Calculations on substitutional Rh on the Hf site in hafnium oxide (P42/nmc, No. 137) (μi = μi(pure element) for every species) with r2SCAN with HSE06 band edges (remark: not checked against measurements) yield a formation energy with the Fermi level at midgap of 9.80 eV and a thermodynamically stable charge state at EF = E_VBM + Eg/2 of -1 e.

Calculations on wet-etch cleavage of the B–N linkage in B(NH2)(OH)–NHB(NH2)2 by HF together with H3O⁺ in aqueous solution, a cluster model for boron nitride (microsolvated by 3 additional H2O, c(preassociated etchant) = 1 mol/L, associative path) with ωB97M-V/SMD//B3LYP-D4 (remark: this method missed its lab check; the change with temperature is unreliable; probably overstates the barrier, as another protonated group would leave first; rough, as its top isn't a saddle) yield a base-10 logarithm of the per-bond Eyring rate in s⁻¹ at 80 °C and a pre-associated etchant concentration of 1 mol L⁻¹ of 2.8.

Calculations on the bound I–vacancy pair, with the vacancy on the Ni site, in trinickel aluminide (Pm-3m, No. 221) with r2SCAN+rVV10 on rescaled r2SCAN geometries (remark: not checked against measurements; run without spin, though r2SCAN would give the crystal moments; the lowest interstitial has a host atom off its site, which may take a high barrier to reach; in the undisturbed crystal it would dissolve less, bind to vacancies much more strongly and perhaps move faster; the small cell strains the interstitial, raising its energy) yield a log10 of the vacancy concentration per host atom required to trap 50% of the I at 100 °C of -71.2, a log10 of the vacancy concentration per host atom required to trap 50% of the I at 400 °C of -39.1 and a log10 of the vacancy concentration per host atom required to trap 50% of the I at 800 °C of -24.2.

With rev-vdW-DF2, we obtain for a 6-layer stack of MoS2 in AbA CaC AbA BcB CaC AbA stacking (sites lettered from the bottom, anions in capitals) (remark: not checked against measurements) an average electrostatic potential at the atoms of layer 2 relative to those of layer 1 (layers numbered from the bottom) of 70.4 mV, an average electrostatic potential at the atoms of layer 3 relative to those of layer 2 (layers numbered from the bottom) of -62.1 mV, an average electrostatic potential at the atoms of layer 4 relative to those of layer 3 (layers numbered from the bottom) of -63.4 mV, an average electrostatic potential at the atoms of layer 5 relative to those of layer 4 (layers numbered from the bottom) of -63.4 mV and an average electrostatic potential at the atoms of layer 6 relative to those of layer 5 (layers numbered from the bottom) of -71.6 mV.

With transition-state theory on RPBE with r2SCAN+rVV10's prefactor, we obtain for an isolated Cr adatom at the A-type step (square microfacet) of Cu(111) (remark: the same calculation in r2SCAN+rVV10 missed its lab check on barriers) a jump rate per path over the step edge to the lower terrace at 25 °C of 2800 s⁻¹, a jump rate per path over the step edge to the lower terrace at 100 °C of 160000 s⁻¹, a jump rate per path over the step edge to the lower terrace at 250 °C of 1.7e+07 s⁻¹ and a jump rate per path over the step edge to the lower terrace at 400 °C of 2.3e+08 s⁻¹.

Calculations on cation-codoped polar orthorhombic HfO2 containing Mg (6.25% of cation sites) and Nb (12.5% of cation sites) (stress-free, one SQS (Hf26Nb4Mg2O64), homogeneous switching, polar layers become spacers and spacers become polar) with r2SCAN+rVV10 (remark: this method missed its lab check; real films switch at far lower fields) yield a forward intrinsic coercive field (maximum-slope estimate from the switching path) of 10.5 MV/cm and an intrinsic coercive field from the maximum slope of the switching path, backward of 12.2 MV/cm.

With LDA on r2SCAN+rVV10 geometries, we obtain for a shorted capacitor of wurtzite Al0.67Sc0.33N (0001) on Ti-ended TiN(111) and under W(110) (8 cation planes thick, ordered alloy with zigzag chains of the rarer cation, rock-salt TiN and bcc W strained to fit the film, abrupt single-domain model) (remark: not checked against measurements; the bottom electrode is strained by up to 5.6%; such voltages were far off in lab checks, mostly with the wrong sign) a Vbi at D = 0 (top electron barrier minus bottom) of 0.00 V.

Calculations on a (111) superlattice of rock-salt MgO and ZnO (2 and 1 cation planes in turn, stress-free, space group P-3m1, pseudocubic axes a ≤ b ≤ c) with DFT-PBEsol (remark: not checked against measurements) yield a unit-cell edge length a of 4.230 angstrom, a b of 4.230 angstrom, a c-axis length of 4.230 angstrom, a volume per formula unit of 18.92 Å³ and a largest absolute difference between a cell angle and 90° of 0.2 °.